Task: estimate the r2SCAN+rVV10 result for w-InN with a 180° domain wall on (10-10) (IDB* (zigzag) inversion domain wall, biaxial strain +4% normal to the polar axis) (remark: one structure has almost no gap).
Answer: mean bond length of In (inside a domain) 2.195 Å, mean bond length of In (at the wall) 2.196 Å and mean bond length of In (at the moving wall's transition state) 2.225 Å